Simulation summary

compound & symmetry & system & theory & E_f [eV/atom] \\
\hline
Ba2AgAuIn & Pmmn & 2 + 2 superlattice & DFT-PBEsol & -0.49 \\
RhPt2AlGa & Cmmm & 2 + 2 superlattice & PET-OMat-S (machine-learned potential) & -0.71 \\